First-principles data

Q: What does r2SCAN+rVV10 with HSE06 band edges give for monolayer MoSeTe stacked on monolayer Mo₀.₂₅W₀.₇₅S₂ (remark: this method failed a lab check: barrier for holes)?
A: The hole barrier from the lower sheet into the upper is -0.921 eV.

Task: estimate the r2SCAN+rVV10 result for I4/mmm Ba₂ZnN₂(001) on top of R-3m RbLaSe₂(10-14).
Answer: work of separation 0.667 J/m², shortest distance across 2.36 Å and interface dipole -1.92 eV

Q: What does r2SCAN meta-GGA give for tetragonal BaF₄Pb in #123?
A: The magnetic moment is 0.00 μB per atom.

Task: estimate the r2SCAN+rVV10 with HSE06 band edges result for Fm-3m SnTe(100) on P-3m1 CaMg2N2(0001).
Answer: valence offset (film less substrate) 1.23 eV and conduction offset (film less substrate) -1.83 eV

Q: What does r2SCAN+rVV10 give for P63/mmc Ti(10-10) on Fm-3m MgO(100) (remark: this method failed a lab check: work of separation)?
A: The work of separation is 1.77 J/m².

Q: What does r2SCAN+rVV10 give for Cmcm ZrSi2(010) on Pnma CaZrO3(010)?
A: The shortest distance across is 2.14 Å and the interface dipole is 0.581 eV.

Q: What does r2SCAN+rVV10 give for R-3m Ca₂AsI(0001) on top of F-43m GaN(110), lattice match 2?
A: The work of separation is 0.313 J/m², the shortest distance across is 2.79 Å and the interface dipole is -0.857 eV.

Task: estimate the r2SCAN+rVV10 with HSE06 band edges result for P2/c GdTaO₄(001) contacted by Im-3m Na(110) (remark: this method failed a lab check: a barrier's change between two metals on one substrate; 4f levels left out).
Answer: electron barrier 0.399 eV and hole barrier 5.20 eV